HSE06 run on gallium(III) nitride, zinc-iron pair (Zn_Ga–Fe_Ga), charge -1, spin 5/2, about Cs symmetry, nucleus: Fe with 4 N at 1.92 to 1.98 Å, part of the defect and with the most spin finished: atomic spin population (Voronoi partitioning) = 4.122 electrons, spin-up minus spin-down s occupation in the atom's PAW sphere = 0.017 electrons, atomic p spin population ρp (PAW sphere) = 0.091 electrons, integrated d spin density inside the atomic PAW sphere = 3.923 electrons
DD-PBE0 on HSE06 geometries run on A-type lanthanum(III) oxide, hafnium-fluorine pair (Hf_La–F_O), charge -1, spin 1/2, on the O site with 6 La at a mean 2.73 Å, about C1 symmetry, nucleus: La with 7 O at 2.32 to 2.73 Å, 3.85 Å from the atom with the most spin (remark: the cell is far too small for this state) finished: atomic spin population (Voronoi partitioning) = 0.004 electrons
HSE06 run on monoclinic hafnium dioxide, vacancy-tungsten pair (Vac_O–W_Hf), charge +1, spin 1/2, on the O site with 4 Hf at a mean 2.20 Å, about C1 symmetry, nucleus: Hf with 6 O at 2.00 to 2.23 Å, 3.48 Å from the atom with the most spin finished: atomic spin population (Voronoi partitioning) = -0.012 electrons, integrated d spin density inside the atomic PAW sphere = -0.001 electrons
r2SCAN on HSE06 geometries run on cubic carbon [Fd-3m, No. 227], substitutional platinum, charge -2, spin 1, about C3v symmetry, nucleus: C with 4 C at 1.51 to 1.56 Å, 3.86 Å from the atom with the most spin, mean of 3 alike (remark: the ground state is unsure) finished: atomic spin population (Voronoi partitioning) = 0.010 electrons
r2SCAN on HSE06 geometries run on indium(III) phosphide, antisite indium on the phosphorus sublattice, charge +3, spin 1/2, about Cs symmetry, nucleus: P with 4 In at 2.54 to 2.56 Å, 7.39 Å from the atom with the most spin, mean of 2 alike (remark: this charge is never the stable one) finished: atomic spin population (Voronoi partitioning) = 0.018 electrons
r2SCAN on HSE06 geometries run on 4H-silicon carbide, pair made of a hydrogen interstitial and vanadium replacing silicon, 4H polytype, charge 0, spin 1, on the quasi-cubic site of Si, about Cs symmetry, nucleus: C with 3 Si at 1.84 Å and 1 V at 1.97 Å, 1.97 Å from the atom with the most spin, mean of 2 alike finished: atomic spin population (Voronoi partitioning) = -0.002 electrons
DD-PBE0 on HSE06 geometries run on gallium(III) arsenide, silicon-oxygen pair (Si_As–O_As), charge -1, spin 1/2, about C1 symmetry, nucleus: Ga with 4 As at 2.45 to 2.46 Å, 4.05 Å from the atom with the most spin, the higher in isotropic coupling's size of 2 such (remark: this charge is never the stable one) finished: atomic spin population (Voronoi partitioning) = 0.026 electrons
HSE06 run on alpha-Al2O3 [R-3c], C on Al's site next to Hf on Al's site, charge +1, spin 1/2, about C3 symmetry, nucleus: Hf with 6 O at 1.99 to 2.08 Å, part of the defect, 3.09 Å from the atom with the most spin (remark: this charge is never the stable one) finished: atomic spin population (Voronoi partitioning) = 0.004 electrons, integrated d spin density inside the atomic PAW sphere = 0.001 electrons